Computed values

| compound | space group | system | functional | remark | top zone-centre optical mode [1/cm] |
|---|---|---|---|---|---|
| Ag3PS4 | P-43m, cubic | ε_biax = +1.5% in the (111) plane | SOGGA11 | without LO-TO splitting | 438 |
| Ba2Sr3Pd | Immm, orthorhombic | ε_biax = -0.8% in the (001) plane | HSE06 | without LO-TO splitting | 134 |